According to r2SCAN+D3(BJ), CuSe2Br (P21/c) has a length of lattice vector a of 7.846 Å, a unit cell dimension b of 4.830 Å and a c of 11.84 Å.